| Crystal | Symmetry | Case | Functional | Remark | Result |
|---|---|---|---|---|---|
| Cd5ZnSeTe5 | Cm | - | MS0 | - | calculated widest gap near the Fermi level 0.707 eV; calculated gap between filled and empty levels 0.707 eV |
| MoCrAsP3 | Cm | - | LDA | - | density of states within about 0.4 eV of the Fermi level 0.418 states/eV per atom |
| WMo3Se5Te3 | Pm | V_Se (q = 0) defect (site 3 of 5), vs. pure elements, 24 atoms/cell | PBEsol | doubtful: it includes the strain energy of another functional's geometry | defect formation energy 3.30 eV |
| Ti2WB2 | P4/mbm | (100) surface, 6.0 Å film | HSE06 | - | calculated band gap 0.00 eV |